MACE-MPA-0 (machine-learned potential) gives Co6NbTa (space group P4/mmm, No. 123) a formation energy referenced to the Pm-3m phases of TaCo3 and NbCo3 of -3.027 meV per atom.
MS1 predicts that TaNb3Co12 (space group Im-3m) (remark: doubtful: it includes the strain energy of another functional's geometry) has a formation energy referenced to the Pm-3m phases of TaCo3 and NbCo3 of 0.381 meV per atom.